According to ωB97M-V/SMD//B3LYP-D4, the first transition state in the aqueous cleavage of the Si-O bond of Si(CH3)3-OSiH3 (a cluster model of a low-k organosilicate) by F⁻ with NH4⁺ (3 further explicit waters, etchant at 1 mol/L, its parts already together, associative path; at this point: Si-F forms) has a Si-O Wiberg bond order (bond to the leaving group) of 0.54, an IAO-derived charge of the silicon center of 1.54 e, an IAO partial charge of the leaving oxygen atom of -1.01 e and a Si-F Wiberg bond order (forming bond) of 0.20. According to ωB97M-V/SMD//B3LYP-D4, the second intermediate in the aqueous cleavage of the Si-O bond of Si(OH)2F-OSiH3 (a cluster model of SiO2) by water (helped by HF) (3 further explicit waters, etchant at 1 mol/L, associative path; at this point: adduct) has a Si-O Wiberg bond order (bond to the leaving group) of 0.41, an IAO-derived charge of the silicon center of 1.93 e and an IAO partial charge of the leaving oxygen atom of -0.86 e. According to ωB97M-V/SMD//B3LYP-D4, the sixth transition state in the aqueous cleavage of the Si-O bond of SiF3-OSi(OH)3 (a cluster model of SiO2) by HO2⁻ (keeping its O-O bond) (3 further explicit waters, etchant at 1 mol/L, associative path; at this point: Si-O breaks) has a Si-O Wiberg bond order (bond to the leaving group) of 0.17, an IAO-derived charge of the silicon center of 1.97 e and an IAO partial charge of the leaving oxygen atom of -0.88 e. At the ωB97M-V/SMD//B3LYP-D4 level, the first transition state in the aqueous cleavage of the Si-O bond of Si(OSiH3)2(SiH3)-OSiH3 (a cluster model of silicon's native oxide) by HF2⁻ (3 further explicit waters, etchant at 1 mol/L, associative path; at this point: Si-F forms) shows a Si-O Wiberg bond order (bond to the leaving group) of 0.70, an IAO-derived charge of the silicon center of 1.51 e, an IAO partial charge of the leaving oxygen atom of -1.00 e and a Si-F Wiberg bond order (forming bond) of 0.20. According to ωB97M-V/SMD//B3LYP-D4, the third intermediate in the aqueous cleavage of the Si-O bond of SiF3-OSiH3 (a cluster model of SiO2) by water (helped by HF) (3 further explicit waters, etchant at 1 mol/L, associative path; at this point: adduct) has a Si-O Wiberg bond order (bond to the leaving group) of 0.39, an IAO-derived charge of the silicon center of 2.03 e and an IAO partial charge of the leaving oxygen atom of -0.86 e. According to ωB97M-V/SMD//B3LYP-D4, the third transition state in the aqueous cleavage of the Si-O bond of Si(OH)2F-OSi(OH)3 (a cluster model of SiO2) by acid hydrolysis with H3O⁺ (3 further explicit waters, etchant at 1 mol/L, associative path; at this point: H transfer) has a Si-O Wiberg bond order (bond to the leaving group) of 0.41, an IAO-derived charge of the silicon center of 1.93 e and an IAO partial charge of the leaving oxygen atom of -0.92 e. At the ωB97M-V/SMD//B3LYP-D4 level, the intermediate that forms when the F⁻ ion cleaves the Si–O bond of an aqueous Si(OH)2F-OSi(OH)3 cluster representing SiO2 (3 further explicit waters, etchant at 1 mol/L, associative path; at this point: adduct) shows a Si-O Wiberg bond order (bond to the leaving group) of 0.67, an IAO-derived charge of the silicon center of 1.95 e and an IAO partial charge of the leaving oxygen atom of -1.03 e. At the ωB97M-V/SMD//B3LYP-D4 level, the intermediate in the aqueous cleavage of the Si-O bond of Si(OSiH3)2F-OSiH3 (a cluster model of SiO2) by OH⁻ with N(CH3)4⁺ (3 further explicit waters, etchant at 1 mol/L, its parts already together, associative path; at this point: adduct) shows a Si-O Wiberg bond order (bond to the leaving group) of 0.54, an IAO-derived charge of the silicon center of 1.88 e and an IAO partial charge of the leaving oxygen atom of -1.01 e. According to ωB97M-V/SMD//B3LYP-D4, the fourth intermediate in the aqueous cleavage of the Si-O bond of Si(NH2)2(OH)-OSiH3 (a cluster model of silicon oxynitride) by HF with H3O⁺ (3 further explicit waters, etchant at 1 mol/L, its parts already together, associative path; at this point: adduct) has a Si-O Wiberg bond order (bond to the leaving group) of 0.52, an IAO-derived charge of the silicon center of 1.83 e, an IAO partial charge of the leaving oxygen atom of -0.97 e and a new-bond Si–F Wiberg index of 0.49. According to ωB97M-V/SMD//B3LYP-D4, the second transition state in the aqueous cleavage of the Si-O bond of Si(CH3)2(OH)-OSi(OH)3 (a cluster model of a low-k organosilicate) by HF (3 further explicit waters, etchant at 1 mol/L, associative path; at this point: Si-O breaks and H transfer) has a Si-O Wiberg bond order (bond to the leaving group) of 0.35, an IAO-derived charge of the silicon center of 1.71 e and an IAO partial charge of the leaving oxygen atom of -0.98 e. At the ωB97M-V/SMD//B3LYP-D4 level, the intermediate in the aqueous cleavage of the Si-O bond of Si(OH)3-OB(OH)2 (a cluster model of borosilicate glass) by F⁻ (3 further explicit waters, etchant at 1 mol/L, associative path; at this point: adduct) shows a Si-O Wiberg bond order (bond to the leaving group) of 0.54, an IAO-derived charge of the silicon center of 1.92 e, an IAO partial charge of the leaving oxygen atom of -0.90 e and a new-bond Si–F Wiberg index of 0.47. At the ωB97M-V/SMD//B3LYP-D4 level, the third transition state in the aqueous cleavage of the Si-O bond of Si(OH)2F-OSi(OH)3 (a cluster model of SiO2) by HF (3 further explicit waters, etchant at 1 mol/L, associative path; at this point: Si-O breaks) shows a Si-O Wiberg bond order (bond to the leaving group) of 0.20, an IAO-derived charge of the silicon center of 2.01 e and an IAO partial charge of the leaving oxygen atom of -0.89 e. At the ωB97M-V/SMD//B3LYP-D4 level, the second intermediate in the aqueous cleavage of the Si-O bond of SiF3-OSi(OH)3 (a cluster model of SiO2) by HF with H3PO4 (3 further explicit waters, etchant at 1 mol/L, its parts already together, associative path; at this point: adduct) shows a Si-O Wiberg bond order (bond to the leaving group) of 0.56, an IAO-derived charge of the silicon center of 1.98 e and an IAO partial charge of the leaving oxygen atom of -1.04 e. According to ωB97M-V/SMD//B3LYP-D4, the first transition state in the aqueous cleavage of the Si-O bond of Si(NHSiH3)(OSiH3)(OH)-OSiH3 (a cluster model of silicon oxynitride) by HF (3 further explicit waters, etchant at 1 mol/L, associative path; at this point: Si-F forms) has a Si-O Wiberg bond order (bond to the leaving group) of 0.69, an IAO-derived charge of the silicon center of 1.86 e, an IAO partial charge of the leaving oxygen atom of -1.01 e and a Si-F Wiberg bond order (forming bond) of 0.20. At the ωB97M-V/SMD//B3LYP-D4 level, the first intermediate in the aqueous cleavage of the Si-O bond of Si(OH)3-OCH3 (a cluster model of deposited SiO2) by HF (3 further explicit waters, etchant at 1 mol/L, associative path; at this point: adduct) shows a Si-O Wiberg bond order (bond to the leaving group) of 0.65, an IAO-derived charge of the silicon center of 1.91 e, an IAO partial charge of the leaving oxygen atom of -0.74 e and a new-bond Si–F Wiberg index of 0.49. According to ωB97M-V/SMD//B3LYP-D4, the second intermediate along the reaction coordinate for Si–O cleavage by HF2⁻ in water (SiO2 modeled as a SiF3-OSiH3 cluster) (3 further explicit waters, etchant at 1 mol/L, associative path; at this point: adduct) has a Si-O Wiberg bond order (bond to the leaving group) of 0.49, an IAO-derived charge of the silicon center of 1.99 e and an IAO partial charge of the leaving oxygen atom of -0.98 e.